Simulation summary

According to DFT-r2SCAN, PbCu2 in No. 139 has a DOS within ~0.2 eV of EF of 0.394 states/eV per atom and an average Fermi velocity of 9.601 10⁵ m/s.
At the rev-vdW-DF2 level, SnNb2S6 in No. 164 (lattice parameters set to SnPt2S6 values) shows a DOS within ~0.2 eV of EF of 0.619 states/eV per atom.
According to DFT-PBEsol, TaNbCo6 in P4/mmm (+0.8% biaxial strain in the (001) plane) has a DOS within ~0.2 eV of EF of 1.005 states/eV per atom, a strain energy of 1.895 meV atom⁻¹ and a mean in-plane stress σ∥ (positive = tensile) of 3.321 GPa.
At the DFT-r2SCAN level, Fe2PtNi in No. 47 (uniaxially strained by +2.4% along [010]) shows a DOS within ~0.2 eV of EF of 0.546 states/eV per atom, an average Fermi velocity of 5.078 10⁵ m/s, a spin polarization P close to the Fermi level of -50.52 % and a largest local magnetic moment (spin contribution) of 3.015 μ_B.
According to PBE+rVV10L, AuCuCd2Pb2 in No. 22 (remark: doubtful) has a DOS within ~0.2 eV of EF of 0.350 states/eV per atom.
At the DFT-r2SCAN level, LiAg3 in No. 139 shows a DOS within ~0.2 eV of EF of 0.280 states/eV per atom and an average Fermi velocity of 11.24 10⁵ m/s.
According to RPBE, Li2NaGa2 in No. 139 (lattice parameters set to Li2SrGa2 values) has a DOS within ~0.2 eV of EF of 0.466 states/eV per atom.
According to DFT-PBE, Fe3Co5 in No. 25 (uniaxially strained by +0.75% along [001]) has a DOS within ~0.2 eV of EF of 0.869 states/eV per atom, a spin polarization P close to the Fermi level of -64.44 %, a largest local magnetic moment (spin contribution) of 2.755 μ_B, a strain energy of 0.500 meV atom⁻¹ and a uniaxial normal stress (compression negative) of 2.033 GPa.
According to revPBE, L12 AuPd3 has a DOS within ~0.2 eV of EF of 1.291 states/eV per atom.
According to DFT-PBEsol, TaRuIrCo in No. 47 (+1.6% [100] uniaxial strain, lateral dimensions fixed) has a DOS within ~0.2 eV of EF of 0.863 states/eV per atom, an average Fermi velocity of 3.898 10⁵ m/s, a strain energy of 4.402 meV atom⁻¹ and a uniaxial normal stress (compression negative) of 6.690 GPa.
According to revPBE, Ta2W3CN4 in No. 38 has a DOS within ~0.2 eV of EF of 0.327 states/eV per atom.
At the DFT-PBE level, SnSi4C3Ge2 in No. 160 (under 4.5 GPa pressure) shows a DOS within ~0.2 eV of EF of 0.157 states/eV per atom.